Compound  Symmetry  System  Functional  Remark  Result
silicon  -  substitutional Sn impurity neighboring an interstitial Co atom (Sn_{Si}–Co_{i}), charge +1, spin 1, about C2v symmetry, nucleus: Si with 3 Si at 2.34 to 2.37 Å, 1 Co at 2.49 Å and 1 Sn at 2.57 Å, 2.49 Å from the atom with the most spin, mean of 2 alike  DD-PBE0 on HSE06 geometries  -  N↑ − N↓ in the atom's Voronoi cell 0.046 electrons
monoclinic ZrO2  P21/c  Ni on Zr's site, charge 0, spin 1, about C1 symmetry, nucleus: Zr with 7 O at 2.05 to 2.28 Å, 3.87 Å from the atom with the most spin  HSE06  a lower, rearranged state exists  N↑ − N↓ in the atom's Voronoi cell -0.011 electrons; spin-up minus spin-down s occupation in the atom's PAW sphere -0.002 electrons; p contribution to the site's PAW-sphere spin magnetisation -0.001 electrons; atomic d spin population ρ_d (PAW sphere) -0.008 electrons